Simulation summary

We ran DFT-LDA on CrNi3S4 in P-43m and found that its average DOS within approximately ±0.4 eV of the Fermi level is 0.799 states/eV per atom, its spin polarization near E_F is -5.99 % and its maximum spin magnetic moment on a single atom is 0.150 μB. We ran TASK on a neutral Se interstitial in Ni2Se3 in R-3c (30-atom cell) and found that its average DOS within approximately ±0.4 eV of the Fermi level is 0.583 states/eV per atom. When Pd12CuIn3 in P4/mmm is calculated with r2SCAN-L, the average DOS within approximately ±0.4 eV of the Fermi level is 0.786 states/eV per atom. We ran HSE06 hybrid DFT on CaRhGe2 in C2/m and found that its average DOS within approximately ±0.4 eV of the Fermi level is 0.402 states/eV per atom. We ran r2SCAN+SOC on a neutral Cu_{Sn} center in ZrCu2Sn in P6_3/mmc (simulation box of 32 atoms) and found that its average DOS within approximately ±0.4 eV of the Fermi level is 0.214 states/eV per atom. We ran vdW-DF3-opt2 on an Ag_{Ta} center in TaSi2 in P3_212 (substituted fraction x = 1/9) and found that its average DOS within approximately ±0.4 eV of the Fermi level is 0.311 states/eV per atom. When Sc6FeRu8Sn3 in Cm (dopant pair: middle) is calculated with DFT (PBEsol), the average DOS within approximately ±0.4 eV of the Fermi level is 0.783 states/eV per atom, the spin polarization near E_F is -21.98 %, the total magnetization of the cell is 3.848 μB and the maximum spin magnetic moment on a single atom is 1.901 μB. We ran DFT (PBEsol) on a neutral H_{i} center in PdCu4In in F-43m (simulation box of 24 atoms) and found that its average DOS within approximately ±0.4 eV of the Fermi level is 0.341 states/eV per atom. When a neutral H interstitial in La2Ir in P-3m1 (27-atom cell) is calculated with HSE06 hybrid DFT, the average DOS within approximately ±0.4 eV of the Fermi level is 0.607 states/eV per atom. We ran DFT-LDA on a neutral N_{i} center in YIrAsO in P4/nmm (simulation box of 32 atoms) and found that its average DOS within approximately ±0.4 eV of the Fermi level is 0.228 states/eV per atom. We ran DFT-LDA on a neutral Va_{Ni} center in fluorite-type NiSi2 (simulation box of 24 atoms) and found that its average DOS within approximately ±0.4 eV of the Fermi level is 0.287 states/eV per atom. We ran TPSS on Au4In5Sn3 in Fmm2 and found that its average DOS within approximately ±0.4 eV of the Fermi level is 0.359 states/eV per atom. When a Hg_{Zn} center in YRuZn2 in I4/mmm (substituted fraction x = 1/16) is calculated with OFR2, the average DOS within approximately ±0.4 eV of the Fermi level is 0.381 states/eV per atom. When a neutral B_{i} center in MgTi2Rh3 in P4/mmm (simulation box of 24 atoms) is calculated with optB86b-vdW, the average DOS within approximately ±0.4 eV of the Fermi level is 0.640 states/eV per atom. When a neutral Va_{Sc} center (next to 5 Al, 7 Fe and 4 Sc) in ScFeAl in Amm2 (simulation box of 36 atoms) is calculated with r2SCAN meta-GGA, the average DOS within approximately ±0.4 eV of the Fermi level is 0.671 states/eV per atom, the spin polarization near E_F is -31.34 %, the total magnetization of the cell is 21.69 μB and the maximum spin magnetic moment on a single atom is 2.587 μB. We ran N12 on a Bi_{Ti} center in Ti2AlN in P6_3/mmc (substituted fraction x = 1/16) and found that its average DOS within approximately ±0.4 eV of the Fermi level is 0.482 states/eV per atom. We ran MS-PBEl on a neutral In_{i} center in La3Rh2In3 in P31m (simulation box of 24 atoms) and found that its average DOS within approximately ±0.4 eV of the Fermi level is 0.649 states/eV per atom. When a neutral Ta_{W} center in TaWS4 in Pmmn (simulation box of 24 atoms) is calculated with MS1, the average DOS within approximately ±0.4 eV of the Fermi level is 0.460 states/eV per atom. We ran r2SCAN meta-GGA on Ca2LaYGa4Ge4 in C2/m and found that its average DOS within approximately ±0.4 eV of the Fermi level is 0.323 states/eV per atom. We ran DFT (PBEsol) on ordered Al0.75Ga0.25P0.5As0.5 in I4/mmm and found that its average DOS within approximately ±0.4 eV of the Fermi level is 0.404 states/eV per atom and its Al2PAs–Ga2PAs mixing energy (P4/mmm endmembers as reference) is 10.98 meV/atom. When Rb2WClI4Br in I4mm is calculated with r2SCAN meta-GGA, the average DOS within approximately ±0.4 eV of the Fermi level is 0.768 states/eV per atom. We ran vdW-DF-cx on a Zn_{Mo} center in WC-type MoP (substituted fraction x = 1/27) and found that its average DOS within approximately ±0.4 eV of the Fermi level is 0.411 states/eV per atom. When Cu3Au5In in Imm2 is calculated with DFT (PBEsol), the average DOS within approximately ±0.4 eV of the Fermi level is 0.316 states/eV per atom, the largest normal-mode wavenumber at the simulation cell's Brillouin-zone center is 177.6 cm⁻¹ and the Cu8In–Au8In mixing energy (I4/mmm endmembers as reference) is -21.34 meV/atom. We ran HSE06 hybrid DFT on a Pb_{Ca} center in inverse perovskite Ca3TlN (substituted fraction x = 1/24) and found that its average DOS within approximately ±0.4 eV of the Fermi level is 0.526 states/eV per atom.